At the LC-ωPBE-D3(BJ)/SMD//B3LYP-D4 level, the aqueous cleavage of the Si-O bond of Si(OH)2-O in the ring Si(OH)2O(SiH2O)3 (a cluster model of SiO2) by HF (3 further explicit waters, etchant at 1 mol/L, associative path) (remark: this method missed its lab check) shows a Gibbs energy of the reactant complex relative to the separated reactants (25 °C) of 22.7 kJ/mol, a Gibbs energy of the first transition state relative to the separated reactants (Si-F forms and 2 H transfers, 25 °C) of 56.8 kJ/mol, a Gibbs energy of the first intermediate relative to the separated reactants (adduct, 25 °C) of 41.4 kJ/mol, a Gibbs energy of the second transition state relative to the separated reactants (H transfer, 25 °C) of 42.9 kJ/mol, a Gibbs energy of the second intermediate relative to the separated reactants (adduct, 25 °C) of 45.8 kJ/mol and a Gibbs energy of the third transition state relative to the separated reactants (Si-O breaks, 25 °C) of 48.2 kJ/mol.
At the harmonic transition-state theory on optB88-vdW//rev-vdW-DF2 level, the dissociation of SiIN(C(CH3)(NCH3))(CH3)* into SiN(C(CH3)(NCH3))(CH3)* and I* on Si-terminated NiSi2(111) (remark: the same calculation in rev-vdW-DF2 missed its lab check on barriers) shows a log10 of the forward rate constant in s⁻¹ (200 °C) of 9.9, a log10 of the forward rate constant in s⁻¹ (300 °C) of 10.3, a log10 of the forward rate constant in s⁻¹ (400 °C) of 10.6 and a log10 of the backward rate constant in s⁻¹ (300 °C, per site at unit coverages) of 9.8.
At the r2SCAN ΔSCF on r2SCAN+rVV10 geometries level, a C atom (in C3H9AlN; bonded to 3 H and N; one of 3 alike) of reacted AlH3(NMe3) (split into C3H11AlN (on O and Ru) and H (on Ru)) on (2×2)-O_hcp/Ru(0001) at θ_O = 0.25 (coverage 0.99 per nm²) (remark: not checked against measurements; other products may be lower) shows an initial-state part of the C 1s shift (relative to C bonded to 3 H and N in gaseous AlH3(NMe3), after adding the adsorbate-free surface's work function) of 1.62 eV.
According to r2SCAN+rVV10, the reaction Mo(CO)6 → Mo(CO)5* + CO at a full inhibitor layer of butylamine (bound by BuNH2 + OH* → C4H10N* + H2O; 3.6 per nm²), less one molecule per cell, on amorphous Al2O3 with 7.2 OH per nm² (1.11 nm² cell) (remark: an unconfirmed saddle; one patch of a glass that a learned potential made; the slab has a lower form) has a reacting Mo-O distance at the transition state of 2.70 Å and a reacting Mo-C distance at the transition state of 2.89 Å.
At the harmonic transition-state theory on r2SCAN+rVV10//rev-vdW-DF2 level, the elementary step CpH* → (Cp)* + H* over Ir(211) (remark: the same calculation in rev-vdW-DF2 missed its lab check on barriers) shows a log10 of the forward rate constant in s⁻¹ (200 °C) of 6.7, a log10 of the forward rate constant in s⁻¹ (300 °C) of 7.8, a log10 of the forward rate constant in s⁻¹ (400 °C) of 8.5, a log10 of the backward rate constant in s⁻¹ (300 °C, per site at unit coverages) of 3.4 and a log10 of the reaction probability per collision from the gas (300 °C) of 0.0.
According to hybrid DFT (HSE06), a vacancy of Mg next to a vacancy of Mg in MgO (space group Fm-3m) (charge -2, spin 1, about D2h symmetry, nucleus: O with 4 Mg at 2.04 to 2.11 Å, with the most spin, mean of 2 alike) has an isotropic ¹⁷O hyperfine coupling a of -21.2 MHz, an axial ¹⁷O hyperfine coupling b (A∥ = a + 2b) of -61.3 MHz, a quadrupole coupling eQVzz/h of ¹⁷O of -15.5 MHz, a field-gradient asymmetry η of 0.10, a net spin on the atom (in its Voronoi cell) of 0.826 electrons and a net s spin on the atom (in its PAW sphere) of 0.012 electrons.
At the r2SCAN+rVV10//rev-vdW-DF2 level, solid Fe(C8H14NO)2 (C8H14NO has SMILES CC([O-])=CC(C)=NC(C)C) (molecular crystal, space group Iba2, 4 formula units per primitive cell) (remark: the same calculation in rev-vdW-DF2 missed its lab check on differences between like compounds) shows a static sublimation energy (no vibrations) of 146.3 kJ/mol and a sublimation enthalpy at 298 K (estimated as the static energy minus 2RT) of 141.3 kJ/mol.
At the rev-vdW-DF2 level, a single Ru_Si defect in the first atomic layer of Co/Si-terminated CoSi2(110) (remark: metastable, as a structure with a displaced host atom lies lower) shows a height of Ru above the clean surface's top atoms of 0.08 Å, a displacement of Ru from the lattice site of 0.14 Å, a distance from Ru to the nearest Co of 2.38 Å, a distance from Ru to the nearest Si of 2.43 Å, a Bader charge of Ru of -0.22 e and a largest displacement of a host atom of 0.33 Å.
According to r2SCAN+rVV10, the reaction HF(g) → HF(surface, split or whole) on rearranged form of fluorinated wurtzite ZnO(10-10), with F, after adsorbing 4.5 HF per nm² (1.34 nm² cell) (remark: not checked against measurements; a rebuilt layer, which a real surface needn't reach) has a mean reaction energy (from zero up to this coverage) of -1.32 eV and a mean reaction energy (from 3.0 per nm² up to this coverage) of -1.24 eV.
At the HSEsol level, an In-site vacancy (V_In) in InGaZnO4 (indium gallium zinc oxide) (space group P2/m) (with its cations ordered, in its lowest form at each charge) (remark: a doubtful state; the supercell may bias an open shell's anisotropy; not checked against measurements) shows a lowest principal value of the elastic dipole (positive if it expands the crystal) (charge 0) of 0.9 eV, a middle principal value of the elastic dipole (positive if it expands the crystal) (charge 0) of 4.0 eV and a highest principal value of the elastic dipole (positive if it expands the crystal) (charge 0) of 13.2 eV.
According to a collision-limit estimate on PBE0-D3(BJ), the gas-phase reaction WCl5(OEt) → WCl5 + OEt (remark: not checked against measurements; spin-orbit coupling is treated only roughly) has a log10 of an upper bound on the high-pressure rate constant in s⁻¹ (200 °C) of -8.7, a log10 of an upper bound on the high-pressure rate constant in s⁻¹ (300 °C) of -3.7 and a log10 of an upper bound on the high-pressure rate constant in s⁻¹ (400 °C) of -0.2.
At the r2SCAN+rVV10 level, one Ar atom in non-crystalline Al2SiO5 (at one cell's bottleneck, in a ring of 3 Al, 3 Si and 6 O atoms, centred 1.62 Å from the nearest atom of the undisturbed glass, closest contact Ar to O 2.43 Å, at the transition state) (remark: a learned potential made the glass; bonds of the glass change) shows a harmonic wavenumber of the guest with the glass held still (highest mode) of 320 cm-1 and a harmonic wavenumber of the guest with the glass held still (2nd highest mode) of 260 cm-1.
At the optB88-vdW//r2SCAN+rVV10 level, the reaction O-H* + MoO2Cl2 → O-MoO2Cl* + HCl at a full inhibitor layer of acetic acid (bound by AcOH + OH* → C2H3O2* + H2O; 3.4 per nm²), less one molecule per cell, on amorphous SiO2 surface bearing 4.1 OH groups per nm² (1.45 nm² cell) (remark: not checked against measurements; one patch of a glass that a learned potential made; the separated products may be too high; the slab has a lower form) shows a reaction energy (from the separated reactants to the separated products) of -0.05 eV.
At the rev-vdW-DF2 level, 6-atom Al cluster on CH3-covered Si(111) with full coverage of one CH3 on each top-layer Si atom (lowest form found, unreacted with the surface) (remark: the same calculation in r2SCAN+rVV10 missed its lab check) shows a binding energy per atom against isolated adatoms (positive if bound) of 1.75 eV, an energy per atom relative to the bulk metal of 1.36 eV, a binding energy per atom against free atoms (positive if bound) of 1.99 eV, an energy to split into adsorbed clusters of 4 and 2 atoms of 3.70 eV and an energy to split into adsorbed clusters of 3 and 3 atoms of 3.75 eV.
At the HSE06-D3(BJ) on r2SCAN+rVV10 geometries level, one P atom on free-standing monolayer h-BN with a divacancy (where it lands) (remark: bonds of the sheet break open) shows a net spin moment of 1 μB and a calculated gap between the filled and empty levels at Γ (in a periodic sheet of 70 atoms) of 1.93 eV.
According to r2SCAN+rVV10, the rutile phase of TiO2 ((100) film at -0.5% biaxial strain, space group Pnnm) (remark: not checked against measurements) has a share of O in the valence band edge of 0.96 and a share of Ti in the conduction band edge of 0.96.
According to r2SCAN+rVV10//rev-vdW-DF2, AlHCl2* dissociation to AlCl2* + H* at the (111) surface of copper (remark: the same calculation in rev-vdW-DF2 missed its lab check) has an activation barrier from the adsorbed reactant of 0.04 eV and an energy of the transition state relative to the gas-phase reactant of -1.83 eV.
At the PBE0-D3(BJ)//ωB97X-D3(BJ) level, the gas-phase ion-pair formation e⁻ + Et2O → CH3CH2OCH2CH2⁺ (rearranged) + H⁻ + e⁻ (parent molecule: diethyl ether) (remark: not checked against measurements) shows a thermochemical threshold energy at 0 K of 9.43 eV.
According to DD-r2SCAN, interstitial Au (Au_i) in 4H-carborundum (in its lowest form at each charge) (remark: not checked against measurements) has a relaxation volume (charge +2, Fermi level at the valence band top) of 17.2 Å³, a relaxation volume (charge +2, Fermi level at the conduction band bottom) of 18.2 Å³, a slope of the formation energy with tensile biaxial strain in the (001) plane (charge +2, Fermi level at the valence band top) of -497 meV/%, a slope of the formation energy with tensile strain under uniaxial stress along [100] (charge +2, Fermi level at the valence band top, minimum over orientations) of -217 meV/% and a slope of the formation energy with tensile strain under uniaxial stress along [100] (charge +2, Fermi level at the valence band top, maximum over orientations) of -189 meV/%.
At the DFT (r2SCAN) level, an O atom (bonded to 2 In and 1 Ga; 2.79 Å from the defect) at an O vacancy holding two H (charge +2; as one H on metal and a hydroxyl; the missing O was bonded to 3 In and 1 Ga; nearest metals In at 2.2 Å, In at 2.2 Å, In at 2.3 Å, Ga at 2.4 Å and In at 3.1 Å) in amorphous In-Ga-Zn-O (In:Ga:Zn = 4:1:1) (remark: such values missed their lab check; a learned potential made the glass) shows a quadrupole coupling C_Q of ¹⁷O of 4.98 MHz and a field-gradient asymmetry η of 0.19.
According to RPBE + transition-state theory with r2SCAN vibrations, TiSi (space group Pnma) (0.2 at.% excess Ti) (remark: the same calculation in r2SCAN missed its lab check on diffusion in compounds; leaves out a mechanism that could be faster; a lower path may exist) has a Arrhenius activation energy at 300 °C of the net-transport (not tracer) diffusivity of Ti (along a) of 2.74 eV, a log10 of the net-transport (not tracer) diffusivity of Ti in cm²/s at 100 °C (along a) of -40.6, a log10 of the net-transport (not tracer) diffusivity of Ti in cm²/s at 300 °C (along a) of -27.6 and a log10 of the net-transport (not tracer) diffusivity of Ti in cm²/s at 400 °C (along a) of -24.0.
At the r2SCAN+rVV10 level, chlorine atom replacing oxygen in a free-standing SnO monolayer (remark: the same atoms are lower as another defect; an unsure charge correction; such values missed their lab check) shows a transition level above valence band (-1/-2) of 3.43 eV, a transition level below conduction band (-1/-2) of -0.02 eV and a transition level relative to the vacuum level (-1/-2) of -2.42 eV.
At the ωB97X-D3(BJ) level, gaseous Ru(NHSi(NH2)3)Cp(CO)2 shows a dipole moment of 2.96 D.
At the DFT (LDA) level, a parallel bilayer of HfSe2 sliding from AbC AbC to AbC BcA stacking (sites lettered from the bottom, anions in capitals) (remark: not checked against measurements; rough, as the gap is nearly or fully closed; the LDA lacks long-range dispersion) shows an interlayer binding energy (in AbC AbC stacking) of 14.05 meV/Å².
At the HSE06 on r2SCAN geometries level, an O atom (bonded to 1 In and 2 Ga; 3.91 Å from the defect) at an O vacancy holding one H (charge -1; as H on metal; the missing O was bonded to 1 In and 2 Ga; nearest metals Ga at 1.8 Å, Ga at 1.8 Å, In at 2.1 Å, Ga at 3.6 Å and Ga at 3.6 Å) in amorphous In-Ga-Zn-O (In:Ga:Zn = 2:3:1) (remark: such values missed their lab check; a learned potential made the glass; it may ionize in a larger cell; metals trap two of the electrons, and in HSE06 such forms are almost never as stable as charge +1) shows a quadrupole coupling C_Q of ¹⁷O of 6.51 MHz.
At the LAK + Boltzmann transport with a constant mean free path level, BaPtIn2 (space group Cmcm) (r2SCAN structure, axes a < c < b) (remark: the same calculation in r2SCAN missed its lab check; the mean Hall coefficient's sign depends on the scattering that is assumed) shows an ordinary weak-field Hall coefficient at 295 K (negative if electron-like) (field along a) of -4.79 ×10⁻¹⁰ m³/C, an ordinary weak-field Hall coefficient at 295 K (negative if electron-like) (field along b) of 2.55 ×10⁻¹⁰ m³/C, an ordinary weak-field Hall coefficient at 295 K (negative if electron-like) (field along c) of 0.607 ×10⁻¹⁰ m³/C and an ordinary weak-field Hall coefficient at 295 K (negative if electron-like) (averaged over directions) of -0.544 ×10⁻¹⁰ m³/C.
At the rev-vdW-DF2 level, SiI3OC(CH3)(CHC(CH3)(O)) on NiSi(111) terminated by both Ni and Si (remark: a lower, chelated state may have been missed) shows a zero-point energy change on adsorption of -0.01 eV, a net Bader charge on the adsorbate of -1.29 e, a work function change on adsorption (one adsorbate per 1.54 nm²) of -0.66 eV and a highest harmonic wavenumber of the adsorbate of 3075 cm-1.
At the r2SCAN-D4//ωB97X-D3(BJ) level, the DEA reaction of an isolated Ga(PH3) molecule yielding Ga⁻ and neutral PH3 (remark: not checked against measurements; an atom's spin-orbit lowering may be too small) shows a thermochemical threshold energy at 0 K of -0.04 eV.
At the r2SCAN-D4//ωB97X-D3(BJ) level, the gas-phase dissociative ionization e⁻ + W(C6H6)(CO)3 → W(C6H6)(CO)2⁺ + CO + 2 e⁻ (remark: not checked against measurements) shows a thermochemical threshold energy at 0 K of 9.83 eV.
According to optB88-vdW//rev-vdW-DF2, the reaction MoCl2* → MoCl* + Cl* on Mo(110) (remark: this method puts whole depositions too far uphill) has a reaction energy (each species adsorbed separately) of 0.06 eV.
At the scalar-relativistic LDA level, an isolated neutral Mn–Ir atom pair (lowest electronic state found, relative to the separate atoms) (remark: not checked against measurements; lacks spin-orbit coupling, which matters here) shows an interaction energy (1 Å apart) of 132.7 eV, an interaction energy (1.1 Å apart) of 77.29 eV, an interaction energy (1.2 Å apart) of 43.62 eV, an interaction energy (1.3 Å apart) of 23.39 eV, an interaction energy (1.4 Å apart) of 11.42 eV and an interaction energy (1.5 Å apart) of 4.444 eV.
At the r2SCAN + Boltzmann transport with a constant mean free path level, LaRh3 (space group P63/mmc) (r2SCAN structure) (remark: this method missed its lab check; the bands' parts of the mean Hall coefficient nearly cancel, so unequal scattering could change even its sign) shows an apparent carrier density from the size of the mean Hall coefficient at 295 K of 8.85 ×10²² cm⁻³ and a Hall mobility at 295 K per nm of mean free path of 0.535 cm²/(V s).